{"compound": "Sr₆FeIr₂O₁₂", "space_group": "C2/m, no. 12", "system": "at T = 300 K", "method": "r2SCAN+U", "force from third-order IFCs as % of that from second-order IFCs at classical thermal displacements": 16, "four-phonon percentage of the total scattering rate of heat-carrying phonons": 15}
{"compound": "Y₂GeO₄(CO₃)", "space_group": "P1̄, no. 2", "system": "at T = 300 K", "method": "r2SCAN", "median mean free path of heat-carrying phonons [nm]": 20, "v_median of heat-carrying phonons [km s⁻¹]": 3.2, "median phonon scattering time for heat-carrying modes [ps]": 6.2}
{"compound": "NiWO4", "space_group": "C2/m", "system": "at 600 K", "method": "r2SCAN+U", "phonon thermal conductivity [W/(m K)]": 2.9, "lattice thermal conductivity without isotope scattering [W/(m K)]": 2.9, "lattice contribution to the thermal conductivity with 100 nm grains [W/(m K)]": 2.2, "phononic thermal diffusivity [mm²/s]": 0.96, "CV per unit volume [MJ/(m³ K)]": 3.04, "heat-capacity-weighted relative anharmonic linewidth (% of phonon frequency)": 4.0}
{"compound": "Ruddlesden-Popper Sr₃Mn₂O₇", "system": "at T = 300 K", "method": "r2SCAN+U", "lattice thermal conductivity along the a axis [W/(m K)]": 10, "lattice contribution to the b-axis thermal conductivity [W/(m K)]": 10, "phonon thermal conductivity parallel to c [W/(m K)]": 5.0}